1. Sn2Ge2As3P (space group C2, monoclinic): r²SCAN DOS within ~0.2 eV of E_F 0.251 states/eV per atom
2. Cu2V2Se3S3 (space group Pm, monoclinic): rev-vdW-DF2 DOS within ~0.2 eV of E_F 0.600 states/eV per atom
3. RuNi2Cu3 (space group Pm, monoclinic), under biaxial strain of +1% in the (010) plane: r²SCAN DOS within ~0.2 eV of E_F 1.019 states/eV per atom, strain energy 2.767 meV atom⁻¹, ⟨σ_∥⟩ (tension positive) 3.708 GPa
4. ScNi5 (space group P6/mmm, hexagonal): vdW-DF-C09 (remark: doubtful: the smearing may have much effect on the result) DOS within ~0.2 eV of E_F 1.245 states/eV per atom, largest local spin magnetic moment μ_spin 0.001 Bohr magnetons
5. Mn3IrN (space group Pm-3m, cubic): PBEsol (remark: not the ground state; doubtful) DOS within ~0.2 eV of E_F 1.280 states/eV per atom
6. Ag5PdAl (space group P1, triclinic), at 16 GPa: optPBE-vdW DOS within ~0.2 eV of E_F 0.287 states/eV per atom
7. Pb3CdSe4 (space group P4/mmm, tetragonal), -4.5% strain along [110], no Poisson relaxation: PBEsol DOS within ~0.2 eV of E_F 0.060 states/eV per atom, strain energy 27.53 meV atom⁻¹, uniaxial tensile stress (negative in compression) -7.805 GPa
8. TiTaW3 (space group Fmm2): mBEEF DOS within ~0.2 eV of E_F 0.840 states/eV per atom